Relaxed structures from a DFT study of Cu on Zn's site at the threading edge (a-type) dislocation in ZnO (P63mc)

They can include metastable forms and reference structures, such as a clean host or a free molecule. Learned potentials proposed many of the starting structures, and made any amorphous part.

The defect in the dipole's cell (CuO340Zn339, charge +1, net moment 2 μB), relaxed in r2SCAN:
680
Lattice="27.3351 0 0 1.646 28.0585 -0.0001 0 0 10.4225" pbc="T T T"
Zn 19.594 0.198 0.006
Zn 22.968 0.191 0.006
Zn 26.381 0.291 -0.001
Zn 6.287 9.134 0.002
Zn 22.903 11.264 0.002
Zn 25.997 11.362 -0.001
Zn 21.36 14.119 0.014
Zn 24.43 14.142 0.015
Zn 19.925 17.153 0.009
Zn 25.854 17.207 0.012
Zn 1.504 17.489 0.002
Zn 4.563 17.672 0.002
Zn 7.691 17.748 0
Zn 21.591 19.954 0.008
Zn 24.191 20.002 0.005
Zn 18.681 20.229 0.018
Zn 27.122 20.281 0.022
Zn 2.88 20.44 0.008
Zn 15.617 20.384 0.005
Zn 6.06 20.529 0.002
Zn 9.272 20.547 0
Zn 12.471 20.494 0
Zn 17.688 23.005 0.015
Zn 28.173 23.04 0.017
Zn 4.246 23.203 0.004
Zn 14.303 23.176 0.002
Zn 22.92 25.498 0.021
Zn 19.529 25.578 0.013
Zn 26.328 25.587 0.013
Zn 2.458 25.787 0.003
Zn 16.09 25.785 0.003
Zn 21.141 22.769 0.054
Zn 24.705 22.797 0.056
O 12.018 8.903 1.947
O 6.256 9.183 1.945
O 9.188 9.272 1.929
O 4.624 11.923 1.949
O 10.799 12.014 1.941
O 7.691 12.104 1.949
O 22.891 16.959 1.91
O 21.567 20.029 1.924
O 24.206 20.054 1.931
O 19.595 0.176 1.996
O 22.968 0.168 1.996
O 16.205 0.287 1.991
O 26.378 0.262 1.991
O 2.501 0.447 1.988
O 12.772 0.486 1.988
O 5.947 0.625 1.991
O 9.349 0.64 1.991
O 17.922 2.939 1.983
O 21.288 2.882 1.984
O 24.663 2.906 1.984
O 0.739 3.016 1.983
O 14.528 3.074 1.982
O 4.195 3.217 1.986
O 11.09 3.289 1.987
O 7.652 3.439 2.001
O 19.638 5.648 1.975
O 22.965 5.623 1.975
O 16.304 5.744 1.973
O 26.31 5.676 1.975
O 2.361 5.817 1.976
O 12.927 5.912 1.972
O 5.813 6.101 1.987
O 9.465 6.217 1.99
O 21.33 8.441 1.967
O 18.158 8.528 1.965
O 24.517 8.455 1.967
O 27.672 8.577 1.964
O 15.04 8.691 1.96
O 3.4 8.796 1.958
O 19.806 11.341 1.964
O 22.902 11.28 1.965
O 25.987 11.378 1.964
O 16.756 11.525 1.96
O 1.675 11.611 1.959
O 13.748 11.739 1.953
O 21.368 14.148 1.968
O 24.417 14.172 1.969
O 18.354 14.357 1.959
O 27.417 14.425 1.96
O 15.352 14.581 1.958
O 3.066 14.704 1.958
O 12.354 14.8 1.953
O 6.128 14.89 1.958
O 9.262 14.92 1.956
O 19.938 17.171 1.967
O 25.839 17.223 1.971
O 16.954 17.421 1.965
O 1.489 17.502 1.967
O 13.929 17.604 1.963
O 4.554 17.679 1.966
O 10.834 17.724 1.962
O 7.689 17.751 1.964
O 18.674 20.246 1.976
O 27.121 20.291 1.979
O 2.878 20.439 1.972
O 15.615 20.388 1.97
O 6.06 20.524 1.969
O 9.271 20.543 1.968
O 12.47 20.493 1.968
O 21.181 22.757 2.035
O 24.664 22.777 2.033
O 17.7 22.99 2
O 28.161 23.019 1.999
O 4.243 23.184 1.985
O 14.307 23.162 1.984
O 7.61 23.262 1.979
O 10.956 23.254 1.979
O 22.921 25.485 2.013
O 19.537 25.557 2.006
O 26.32 25.561 2.006
O 2.452 25.758 1.992
O 16.095 25.762 1.992
O 5.892 25.922 1.987
O 12.68 25.926 1.987
O 9.291 25.98 1.986
Zn 22.915 21.647 2.522
Zn 19.591 2.064 2.604
Zn 22.98 2.055 2.605
Zn 16.192 2.177 2.601
Zn 26.393 2.151 2.603
Zn 2.511 2.334 2.601
Zn 12.761 2.377 2.6
Zn 5.97 2.521 2.601
Zn 9.34 2.537 2.601
Zn 17.948 4.816 2.599
Zn 21.295 4.758 2.601
Zn 24.649 4.783 2.601
Zn 0.696 4.892 2.599
Zn 14.579 4.952 2.595
Zn 4.137 5.09 2.601
Zn 11.144 5.167 2.601
Zn 7.652 5.344 2.605
Zn 19.718 7.512 2.603
Zn 22.927 7.489 2.604
Zn 26.131 7.536 2.604
Zn 1.945 7.649 2.6
Zn 16.546 7.599 2.599
Zn 13.447 7.728 2.594
Zn 4.983 7.832 2.599
Zn 10.453 7.914 2.592
Zn 21.334 10.293 2.606
Zn 24.477 10.307 2.607
Zn 18.218 10.381 2.602
Zn 27.581 10.428 2.602
Zn 15.171 10.546 2.595
Zn 3.269 10.647 2.593
Zn 12.166 10.752 2.584
Zn 6.213 11.018 2.607
Zn 9.224 11.095 2.599
Zn 22.901 13.117 2.611
Zn 19.787 13.182 2.605
Zn 26.008 13.22 2.605
Zn 16.767 13.378 2.596
Zn 1.681 13.463 2.595
Zn 13.767 13.592 2.589
Zn 4.662 13.765 2.6
Zn 7.706 13.94 2.605
Zn 10.77 13.852 2.597
Zn 21.349 15.975 2.605
Zn 24.45 15.999 2.606
Zn 18.347 16.2 2.601
Zn 27.443 16.268 2.603
Zn 15.366 16.435 2.596
Zn 3.09 16.552 2.603
Zn 12.339 16.648 2.599
Zn 6.147 16.737 2.605
Zn 9.254 16.768 2.603
Zn 22.896 18.75 2.586
Zn 20.044 19.011 2.596
Zn 25.748 19.065 2.603
Zn 17.085 19.273 2.606
Zn 1.39 19.354 2.61
Zn 4.497 19.535 2.603
Zn 14.007 19.46 2.599
Zn 7.671 19.609 2.601
Zn 10.856 19.581 2.6
Zn 19.373 22.014 2.584
Zn 26.476 22.07 2.586
Zn 15.957 22.23 2.591
Zn 2.577 22.286 2.594
Zn 5.947 22.388 2.597
Zn 9.281 22.408 2.597
Zn 12.607 22.354 2.595
Zn 21.214 24.648 2.615
Zn 24.634 24.665 2.614
Zn 17.761 24.868 2.607
Zn 28.105 24.896 2.607
Zn 14.346 25.038 2.602
Zn 4.214 25.061 2.602
Zn 7.606 25.136 2.602
Zn 10.972 25.128 2.601
Zn 22.925 27.381 2.612
Zn 19.519 27.455 2.607
Zn 26.341 27.458 2.608
Zn 2.463 27.646 2.603
Zn 16.085 27.652 2.603
Zn 5.911 27.809 2.601
Zn 12.671 27.813 2.601
Zn 9.298 27.863 2.604
Zn 7.752 8.35 2.772
O 10.478 7.909 4.546
O 9.21 11.05 4.546
O 22.906 18.73 4.534
O 19.593 2.075 4.593
O 22.98 2.068 4.594
O 16.195 2.192 4.591
O 26.391 2.171 4.591
O 2.509 2.356 4.591
O 12.761 2.392 4.591
O 5.963 2.525 4.596
O 9.342 2.538 4.596
O 17.952 4.827 4.581
O 21.296 4.771 4.582
O 24.646 4.799 4.582
O 0.693 4.912 4.582
O 14.583 4.965 4.58
O 4.136 5.109 4.588
O 11.138 5.183 4.589
O 7.64 5.307 4.606
O 19.721 7.518 4.57
O 22.927 7.497 4.572
O 26.13 7.544 4.57
O 16.554 7.601 4.565
O 1.945 7.654 4.564
O 13.458 7.725 4.557
O 4.985 7.835 4.557
O 7.778 8.041 4.611
O 21.335 10.296 4.57
O 24.48 10.31 4.57
O 18.216 10.379 4.566
O 27.587 10.425 4.567
O 15.168 10.538 4.562
O 3.28 10.645 4.56
O 12.163 10.751 4.552
O 6.24 10.961 4.557
O 22.903 13.119 4.571
O 19.785 13.18 4.567
O 26.016 13.217 4.568
O 16.762 13.37 4.564
O 1.692 13.457 4.564
O 13.758 13.584 4.56
O 4.68 13.742 4.562
O 10.757 13.833 4.556
O 7.708 13.915 4.559
O 21.353 15.972 4.565
O 24.452 15.996 4.567
O 18.357 16.198 4.567
O 27.437 16.268 4.57
O 15.368 16.426 4.569
O 3.093 16.54 4.571
O 12.335 16.636 4.566
O 6.149 16.724 4.569
O 9.251 16.756 4.567
O 20.059 19.018 4.564
O 25.741 19.074 4.573
O 1.38 19.345 4.584
O 17.101 19.264 4.582
O 4.491 19.527 4.578
O 14.013 19.45 4.576
O 7.669 19.603 4.575
O 10.857 19.574 4.574
O 22.914 21.641 4.643
O 19.369 22.016 4.612
O 26.485 22.074 4.611
O 15.957 22.231 4.593
O 2.577 22.289 4.594
O 5.944 22.392 4.586
O 9.28 22.412 4.584
O 12.608 22.357 4.585
O 21.213 24.64 4.627
O 24.637 24.663 4.625
O 17.765 24.876 4.605
O 28.102 24.909 4.604
O 14.349 25.049 4.593
O 4.209 25.075 4.593
O 7.604 25.149 4.59
O 10.973 25.139 4.589
O 22.926 27.382 4.609
O 19.521 27.463 4.604
O 26.339 27.471 4.603
O 2.46 27.667 4.595
O 16.088 27.666 4.596
O 5.907 27.824 4.593
O 12.673 27.824 4.593
O 9.297 27.875 4.593
Zn 9.404 6.272 5.145
Zn 19.593 0.2 5.217
Zn 22.969 0.194 5.217
Zn 16.2 0.312 5.21
Zn 26.382 0.293 5.211
Zn 2.505 0.475 5.207
Zn 12.767 0.51 5.206
Zn 5.948 0.638 5.206
Zn 9.35 0.652 5.205
Zn 21.287 2.902 5.208
Zn 24.664 2.929 5.206
Zn 0.742 3.041 5.201
Zn 17.919 2.958 5.204
Zn 14.523 3.095 5.198
Zn 4.199 3.238 5.198
Zn 11.083 3.314 5.195
Zn 7.654 3.424 5.2
Zn 22.965 5.632 5.2
Zn 16.296 5.748 5.188
Zn 19.635 5.655 5.198
Zn 26.314 5.685 5.194
Zn 2.374 5.825 5.181
Zn 12.905 5.916 5.169
Zn 5.846 6.119 5.161
Zn 21.329 8.435 5.205
Zn 24.517 8.449 5.205
Zn 18.159 8.519 5.201
Zn 27.673 8.566 5.202
Zn 15.046 8.678 5.195
Zn 3.398 8.788 5.198
Zn 12.038 8.898 5.19
Zn 6.287 9.134 5.214
Zn 9.196 9.237 5.199
Zn 19.8 11.326 5.208
Zn 22.903 11.265 5.214
Zn 25.997 11.363 5.21
Zn 16.749 11.511 5.2
Zn 1.685 11.599 5.201
Zn 13.746 11.726 5.195
Zn 4.645 11.898 5.199
Zn 10.792 11.995 5.195
Zn 7.696 12.086 5.207
Zn 21.36 14.126 5.212
Zn 24.43 14.148 5.212
Zn 18.339 14.342 5.206
Zn 27.436 14.41 5.207
Zn 15.338 14.565 5.2
Zn 3.087 14.686 5.204
Zn 12.341 14.785 5.201
Zn 6.138 14.878 5.208
Zn 9.26 14.91 5.206
Zn 22.893 16.933 5.232
Zn 19.93 17.164 5.197
Zn 25.85 17.216 5.201
Zn 16.943 17.405 5.211
Zn 1.505 17.487 5.215
Zn 13.919 17.592 5.209
Zn 4.564 17.671 5.213
Zn 7.692 17.747 5.211
Zn 10.83 17.718 5.21
Zn 21.582 19.998 5.208
Zn 24.201 20.038 5.204
Zn 18.668 20.239 5.218
Zn 27.136 20.292 5.222
Zn 2.886 20.442 5.219
Zn 15.611 20.386 5.215
Zn 6.062 20.529 5.214
Zn 9.272 20.547 5.212
Zn 12.468 20.495 5.213
Zn 17.687 23.008 5.22
Zn 28.175 23.043 5.222
Zn 4.247 23.204 5.213
Zn 14.303 23.177 5.212
Zn 7.611 23.277 5.21
Zn 10.955 23.267 5.209
Zn 22.92 25.504 5.233
Zn 19.527 25.583 5.223
Zn 26.33 25.592 5.223
Zn 2.459 25.789 5.214
Zn 16.088 25.787 5.213
Zn 5.895 25.944 5.209
Zn 12.678 25.944 5.209
Zn 9.292 25.997 5.208
Zn 21.14 22.78 5.251
Zn 24.712 22.809 5.254
O 9.188 9.273 7.14
O 19.595 0.173 7.207
O 22.968 0.165 7.207
O 16.205 0.286 7.203
O 26.378 0.261 7.203
O 2.501 0.446 7.199
O 12.772 0.485 7.2
O 5.947 0.625 7.202
O 9.349 0.64 7.202
O 17.922 2.937 7.194
O 21.288 2.881 7.196
O 24.662 2.905 7.195
O 0.739 3.015 7.194
O 14.528 3.074 7.193
O 4.194 3.217 7.198
O 11.09 3.289 7.199
O 7.652 3.44 7.212
O 19.638 5.647 7.186
O 22.965 5.622 7.187
O 16.304 5.743 7.184
O 26.31 5.676 7.187
O 2.361 5.817 7.187
O 12.928 5.912 7.184
O 5.813 6.102 7.199
O 9.465 6.217 7.201
O 21.33 8.439 7.178
O 18.158 8.527 7.176
O 24.517 8.454 7.178
O 27.672 8.577 7.176
O 15.04 8.692 7.171
O 3.399 8.797 7.169
O 12.018 8.904 7.159
O 6.255 9.184 7.156
O 19.807 11.338 7.174
O 22.902 11.278 7.177
O 25.987 11.377 7.174
O 16.757 11.526 7.171
O 1.673 11.613 7.17
O 13.749 11.74 7.165
O 4.623 11.925 7.161
O 10.799 12.015 7.153
O 7.691 12.105 7.161
O 21.368 14.141 7.168
O 24.415 14.168 7.169
O 18.358 14.358 7.173
O 27.412 14.428 7.174
O 15.355 14.583 7.17
O 3.062 14.707 7.17
O 12.355 14.801 7.165
O 6.126 14.891 7.169
O 9.262 14.921 7.167
O 22.885 16.951 7.205
O 19.948 17.166 7.161
O 25.823 17.223 7.166
O 16.962 17.425 7.178
O 1.479 17.507 7.18
O 13.933 17.605 7.174
O 4.549 17.68 7.177
O 10.835 17.724 7.174
O 7.687 17.751 7.175
O 21.615 20.019 7.172
O 24.159 20.063 7.18
O 18.718 20.24 7.183
O 27.082 20.286 7.186
O 2.864 20.438 7.184
O 15.631 20.387 7.182
O 6.055 20.523 7.182
O 9.272 20.542 7.18
O 12.475 20.492 7.18
O 21.181 22.747 7.24
O 24.666 22.772 7.236
O 17.699 22.987 7.208
O 28.162 23.016 7.207
O 4.243 23.183 7.195
O 14.306 23.162 7.194
O 7.61 23.261 7.19
O 10.956 23.253 7.19
O 22.92 25.477 7.226
O 19.536 25.553 7.217
O 26.322 25.558 7.216
O 2.453 25.757 7.203
O 16.095 25.761 7.203
O 5.892 25.922 7.198
O 12.68 25.925 7.198
O 9.291 25.979 7.197
Cu 22.909 18.757 7.698
Zn 19.591 2.062 7.816
Zn 22.98 2.053 7.816
Zn 16.192 2.176 7.812
Zn 26.393 2.15 7.814
Zn 2.511 2.334 7.812
Zn 12.761 2.377 7.811
Zn 5.97 2.521 7.813
Zn 9.34 2.537 7.813
Zn 17.948 4.815 7.81
Zn 21.295 4.757 7.812
Zn 24.649 4.782 7.812
Zn 0.696 4.892 7.811
Zn 14.579 4.952 7.806
Zn 4.137 5.09 7.812
Zn 11.144 5.167 7.812
Zn 7.652 5.344 7.816
Zn 19.718 7.511 7.814
Zn 22.927 7.487 7.815
Zn 26.132 7.535 7.815
Zn 1.945 7.649 7.812
Zn 16.546 7.599 7.81
Zn 13.447 7.728 7.805
Zn 4.983 7.833 7.81
Zn 10.453 7.914 7.804
Zn 21.334 10.291 7.818
Zn 24.477 10.305 7.818
Zn 18.217 10.38 7.813
Zn 27.581 10.428 7.814
Zn 15.171 10.546 7.806
Zn 3.268 10.648 7.804
Zn 12.167 10.752 7.796
Zn 6.212 11.019 7.818
Zn 9.224 11.096 7.811
Zn 22.9 13.114 7.822
Zn 19.787 13.177 7.816
Zn 26.006 13.217 7.816
Zn 16.769 13.379 7.807
Zn 1.678 13.465 7.806
Zn 13.769 13.594 7.801
Zn 4.66 13.767 7.812
Zn 7.705 13.941 7.817
Zn 10.771 13.853 7.809
Zn 21.319 15.95 7.832
Zn 24.474 15.977 7.833
Zn 18.351 16.203 7.811
Zn 27.435 16.273 7.812
Zn 15.371 16.438 7.808
Zn 3.083 16.556 7.815
Zn 12.342 16.65 7.81
Zn 6.143 16.739 7.816
Zn 9.254 16.769 7.814
Zn 20.058 18.99 7.812
Zn 25.735 19.05 7.819
Zn 17.105 19.279 7.814
Zn 1.371 19.36 7.819
Zn 4.488 19.536 7.814
Zn 14.016 19.461 7.81
Zn 7.669 19.609 7.812
Zn 10.859 19.581 7.811
Zn 22.922 21.731 7.78
Zn 19.362 22.026 7.808
Zn 26.486 22.082 7.81
Zn 15.953 22.233 7.806
Zn 2.58 22.288 7.809
Zn 5.947 22.387 7.809
Zn 9.281 22.408 7.809
Zn 12.607 22.354 7.807
Zn 21.21 24.647 7.828
Zn 24.639 24.668 7.828
Zn 17.759 24.867 7.819
Zn 28.107 24.895 7.819
Zn 14.344 25.038 7.813
Zn 4.215 25.06 7.814
Zn 7.606 25.135 7.813
Zn 10.972 25.127 7.813
Zn 22.925 27.378 7.823
Zn 19.519 27.453 7.819
Zn 26.341 27.457 7.82
Zn 2.463 27.645 7.815
Zn 16.085 27.651 7.814
Zn 5.911 27.809 7.813
Zn 12.671 27.812 7.813
Zn 9.298 27.862 7.815
Zn 7.752 8.352 7.983
O 22.906 18.713 9.61
O 19.593 2.072 9.804
O 22.98 2.066 9.805
O 16.195 2.19 9.802
O 26.391 2.17 9.802
O 2.508 2.355 9.802
O 12.762 2.391 9.803
O 5.963 2.524 9.808
O 9.342 2.537 9.808
O 17.952 4.826 9.792
O 21.296 4.77 9.793
O 24.646 4.798 9.794
O 0.693 4.911 9.794
O 14.583 4.964 9.791
O 4.136 5.108 9.8
O 11.138 5.182 9.801
O 7.64 5.307 9.817
O 19.721 7.517 9.782
O 22.927 7.496 9.783
O 26.13 7.543 9.781
O 16.554 7.6 9.776
O 1.945 7.654 9.775
O 13.458 7.724 9.769
O 4.985 7.835 9.769
O 10.478 7.909 9.757
O 7.778 8.041 9.822
O 21.335 10.296 9.782
O 24.48 10.309 9.782
O 18.216 10.378 9.778
O 27.588 10.425 9.778
O 15.168 10.537 9.773
O 3.28 10.645 9.771
O 12.163 10.751 9.763
O 6.24 10.961 9.768
O 9.209 11.05 9.758
O 22.903 13.12 9.782
O 19.786 13.178 9.778
O 26.014 13.216 9.778
O 16.761 13.369 9.775
O 1.692 13.457 9.775
O 13.758 13.585 9.771
O 4.679 13.742 9.773
O 10.757 13.833 9.767
O 7.708 13.915 9.771
O 21.336 15.959 9.777
O 24.468 15.984 9.779
O 18.355 16.197 9.776
O 27.438 16.268 9.778
O 15.368 16.427 9.78
O 3.093 16.541 9.781
O 12.335 16.637 9.777
O 6.149 16.725 9.78
O 9.251 16.756 9.778
O 20.057 18.996 9.765
O 25.739 19.055 9.774
O 1.373 19.346 9.79
O 17.107 19.265 9.787
O 4.488 19.527 9.788
O 14.017 19.451 9.786
O 7.668 19.604 9.786
O 10.858 19.575 9.785
O 19.369 22.012 9.826
O 26.484 22.07 9.825
O 15.958 22.231 9.805
O 2.576 22.289 9.806
O 5.943 22.392 9.797
O 9.28 22.412 9.795
O 12.609 22.357 9.797
O 21.214 24.631 9.836
O 24.637 24.654 9.835
O 17.766 24.872 9.815
O 28.101 24.905 9.815
O 14.35 25.048 9.805
O 4.209 25.074 9.805
O 7.604 25.148 9.801
O 10.973 25.138 9.801
O 22.926 27.378 9.82
O 19.522 27.46 9.815
O 26.339 27.467 9.815
O 2.459 27.665 9.807
O 16.088 27.665 9.807
O 5.907 27.824 9.804
O 12.673 27.823 9.804
O 9.297 27.874 9.805
O 22.923 21.65 9.853
Zn 16.201 0.311 10.421
Zn 2.505 0.474 10.418
Zn 12.768 0.509 10.417
Zn 5.948 0.638 10.417
Zn 9.35 0.652 10.416
Zn 21.287 2.901 10.419
Zn 24.663 2.928 10.417
Zn 0.742 3.04 10.413
Zn 17.919 2.957 10.416
Zn 14.523 3.094 10.409
Zn 4.199 3.238 10.41
Zn 11.084 3.313 10.406
Zn 7.654 3.424 10.411
Zn 22.965 5.631 10.411
Zn 16.296 5.748 10.399
Zn 19.635 5.654 10.409
Zn 26.314 5.684 10.406
Zn 2.374 5.824 10.392
Zn 12.905 5.916 10.38
Zn 5.846 6.119 10.372
Zn 9.404 6.272 10.356
Zn 21.329 8.434 10.416
Zn 24.517 8.448 10.416
Zn 18.159 8.518 10.412
Zn 27.673 8.566 10.413
Zn 15.046 8.677 10.406
Zn 3.398 8.788 10.409
Zn 12.038 8.898 10.401
Zn 9.196 9.237 10.411
Zn 19.799 11.325 10.421
Zn 16.748 11.511 10.412
Zn 1.685 11.598 10.412
Zn 13.746 11.726 10.406
Zn 4.644 11.898 10.41
Zn 10.792 11.995 10.406
Zn 7.696 12.087 10.418
Zn 18.34 14.34 10.415
Zn 27.435 14.409 10.416
Zn 15.338 14.565 10.411
Zn 3.086 14.686 10.415
Zn 12.342 14.786 10.412
Zn 6.138 14.879 10.419
Zn 9.26 14.91 10.417
Zn 22.893 16.931 10.393
Zn 16.943 17.407 10.42
Zn 13.92 17.593 10.42
Zn 10.83 17.718 10.421
Zn 7.61 23.277 10.421
Zn 10.955 23.267 10.421
Zn 5.895 25.943 10.421
Zn 12.678 25.943 10.42
Zn 9.292 25.996 10.42
